compound & symmetry & system & functional & theoretical direct band gap [eV] \\
\hline
trigonal ZrSSe & No. 164 & in the unit cell of SnSSe & LDA & 0.658 \\
tetragonal HfAl2MgO6 & No. 123 & - & HSE06@PBE & 4.711 \\